Calculated properties

Formula & Symmetry & Functional & Result & expt. \\
\hline
Rb2CeSc2Se6 & C2/m & r²SCAN+rVV10 shifted to the HSE06 gap & refractive index at long wavelengths 2.39; electronic permittivity 5.69; refractive index at 589 nm 2.70; birefringence at long wavelengths 0.284; birefringence at 589 nm 0.543; onset of direct absorption at 1 per μm 2.34 eV & - \\
Ag2TiGeO5 & Cmc21 & r²SCAN shifted to the HSE06 gap & refractive index at long wavelengths 2.18; electronic permittivity 4.74; refractive index at 589 nm 2.27; birefringence at long wavelengths 0.041; birefringence at 589 nm 0.044; onset of direct absorption at 1 per μm 2.90 eV & - \\
Np2AcRb3S6 & No. 12 & r²SCAN+rVV10 shifted to the HSE06 gap & refractive index at long wavelengths 2.24; electronic permittivity 5.02; refractive index at 589 nm 2.62; birefringence at long wavelengths 0.268; birefringence at 589 nm 0.679; onset of direct absorption at 1 per μm 1.97 eV & - \\
C15H21NO2 & P-1 & r²SCAN+rVV10 shifted to the HSE06 gap & refractive index at long wavelengths 1.68; electronic permittivity 2.84; refractive index at 589 nm 1.71; birefringence at long wavelengths 0.180; birefringence at 589 nm 0.200; Abbe number 38 & - \\
Eu2SiSe4 & No. 11 & r²SCAN+rVV10 shifted to the HSE06 gap & refractive index at long wavelengths 2.42; electronic permittivity 5.83; refractive index at 589 nm 2.66; birefringence at long wavelengths 0.139; birefringence at 589 nm 0.321; onset of direct absorption at 1 per μm 1.96 eV & - \\
RhGeS3 & C2/m & r²SCAN+rVV10 shifted to the HSE06 gap & refractive index at long wavelengths 3.32; electronic permittivity 11.0; refractive index at 589 nm 2.84; birefringence at long wavelengths 0.985; birefringence at 589 nm 1.065; onset of direct absorption at 1 per μm 1.25 eV & - \\
UTeI & Pmmn & r²SCAN+rVV10 shifted to the HSE06 gap & refractive index at long wavelengths 2.55; electronic permittivity 6.52; refractive index at 589 nm 2.19; birefringence at long wavelengths 0.275; birefringence at 589 nm 0.467; onset of direct absorption at 1 per μm 1.49 eV & - \\
Rh2MnK2S6 & No. 12 & r²SCAN shifted to the HSE06 gap & refractive index at long wavelengths 2.99; electronic permittivity 8.96; refractive index at 589 nm 3.14; birefringence at long wavelengths 0.727; birefringence at 589 nm 1.131; onset of direct absorption at 1 per μm 1.66 eV & - \\
CdK2GeTe4 & No. 121 & r²SCAN+rVV10 shifted to the HSE06 gap & refractive index at long wavelengths 2.68; electronic permittivity 7.17; refractive index at 589 nm 3.21; birefringence at long wavelengths 0.305; birefringence at 589 nm 0.450; onset of direct absorption at 1 per μm 1.88 eV & - \\
TmTlTe2 & No. 166 & r²SCAN+rVV10 shifted to the HSE06 gap & refractive index at long wavelengths 2.97; electronic permittivity 8.80; refractive index at 589 nm 3.37; birefringence at long wavelengths 0.096; birefringence at 589 nm 0.103; onset of direct absorption at 1 per μm 2.59 eV & - \\
CaBa2S3 & No. 71 & r²SCAN+rVV10 shifted to the HSE06 gap & refractive index at long wavelengths 2.12; electronic permittivity 4.50; refractive index at 589 nm 2.22; birefringence at long wavelengths 0.009; birefringence at 589 nm 0.013; Abbe number 15 & - \\
K2PbCuN6O12 & No. 69 & r²SCAN shifted to the HSE06 gap & refractive index at long wavelengths 1.81; electronic permittivity 3.27; refractive index at 589 nm 1.92; birefringence at long wavelengths 0.119; birefringence at 589 nm 0.226; onset of direct absorption at 1 per μm 2.31 eV & K2PbCuN6O12 (Fm-3): refractive index = 1.8 (at 589 nm) \\
Bi2O3 & P-3m1 & r²SCAN shifted to the HSE06 gap + SOC & refractive index at long wavelengths 2.83; electronic permittivity 8.01; refractive index at 589 nm 3.28; birefringence at long wavelengths 0.060; birefringence at 589 nm 0.059; onset of direct absorption at 1 per μm 2.13 eV & Bi2O3 (α, P21/c): refractive index = 2.43 (at 589 nm) \\
MnZn3S4 & No. 31 & r²SCAN shifted to the HSE06 gap & refractive index at long wavelengths 2.25; electronic permittivity 5.08; refractive index at 589 nm 2.35; birefringence at long wavelengths 0.036; birefringence at 589 nm 0.038; Abbe number 17 & - \\
InK5O4 & No. 59 & r²SCAN shifted to the HSE06 gap & refractive index at long wavelengths 1.68; electronic permittivity 2.82; refractive index at 589 nm 1.73; birefringence at long wavelengths 0.031; birefringence at 589 nm 0.035; Abbe number 17 & - \\
V3K2CsF12 & No. 2 & r²SCAN+U shifted to the HSE06 gap & refractive index at long wavelengths 1.47; electronic permittivity 2.16; refractive index at 589 nm 1.48; birefringence at long wavelengths 0.038; birefringence at 589 nm 0.035; Abbe number 34 & - \\
Cu2SrO3 & No. 65 & r²SCAN shifted to the HSE06 gap & refractive index at long wavelengths 2.32; electronic permittivity 5.37; refractive index at 589 nm 2.50; birefringence at long wavelengths 0.954; birefringence at 589 nm 1.260; onset of direct absorption at 1 per μm 3.53 eV & - \\
HgCuF3 & No. 2 & r²SCAN shifted to the HSE06 gap & refractive index at long wavelengths 1.76; electronic permittivity 3.09; refractive index at 589 nm 1.80; birefringence at long wavelengths 0.224; birefringence at 589 nm 0.259; Abbe number 25 & - \\
NpPa3Na4N8 & No. 166 & r²SCAN shifted to the HSE06 gap & refractive index at long wavelengths 2.43; electronic permittivity 5.92; refractive index at 589 nm 2.58; birefringence at long wavelengths 0.467; birefringence at 589 nm 0.533; onset of direct absorption at 1 per μm 2.39 eV & - \\
C2H3InO5 & I-42d & r²SCAN+rVV10 shifted to the HSE06 gap & refractive index at long wavelengths 1.63; electronic permittivity 2.65; refractive index at 589 nm 1.64; birefringence at long wavelengths 0.068; birefringence at 589 nm 0.072; Abbe number 52 & - \\
ZnBe3Te4 & P-43m & r²SCAN shifted to the HSE06 gap + SOC & refractive index at long wavelengths 2.63; electronic permittivity 6.89; refractive index at 589 nm 2.79; onset of direct absorption at 1 per μm 3.31 eV; calculated onset above band gap 0.89 eV; onset of direct absorption at 10 per μm 4.03 eV & - \\
V3Ba2HP6O22 & No. 2 & r²SCAN+U shifted to the HSE06 gap & refractive index at long wavelengths 1.69; electronic permittivity 2.86; refractive index at 589 nm 1.71; birefringence at long wavelengths 0.019; birefringence at 589 nm 0.023; Abbe number 38 & - \\
WSr2N3 & No. 2 & r²SCAN shifted to the HSE06 gap & refractive index at long wavelengths 2.47; electronic permittivity 6.08; refractive index at 589 nm 2.77; birefringence at long wavelengths 0.242; birefringence at 589 nm 0.404; onset of direct absorption at 1 per μm 1.87 eV & - \\
RbCr3O8 & C2/m & r²SCAN+U shifted to the HSE06 gap & refractive index at long wavelengths 2.07; electronic permittivity 4.29; refractive index at 589 nm 2.19; birefringence at long wavelengths 0.050; birefringence at 589 nm 0.091; Abbe number 11 & - \\